DFT results

GGA-PBEsol predicts that the band of the antisymmetric deformation of CH3 bonded to C (2 modes per cell) at the reacting site before the step O-Ru(EtCp)* + N2H4 → O-Ru(NHNH2)* + EtCpH (earlier: Ru(EtCp)(dmpd) binds at O-H and loses dmpd as Hdmpd; dmpd = 2,4-dimethylpentadienyl) on α-cristobalite SiO2(101) with 4.9 single silanols per nm² (1.6 nm² cell) (remark: not checked against measurements; another conformer than in r2SCAN+rVV10; rough, from few k-points) has an infrared intensity (per cell, summed over both in-plane directions) of 3.0 km/mol.